DFT results

compound & space group & system & theory & energy of substitution [eV] \\
\hline
trigonal CdHgZnTe$_{3}$ & P3m1, No. 156 & In incorporated on the Zn sublattice (site 2 of 2), on 1 of 8 sublattice sites & PET-OMat-S (machine-learned potential) & 0.31 \\